Computed values

AlH3(N(CH3)3) adsorbed on Al-terminated Al3Ti(110) precovered with 7.1 CH3 per nm², slab area 1.4 × 10⁻¹⁴ cm² per cell by rev-vdW-DF2 (remark: an adsorbed state may be short-lived; the layer has a lower arrangement that the search missed; the search may have missed a lower arrangement of the layer; the layer is metastable) => longest Al-H bond length in the adsorbate 1.91 Å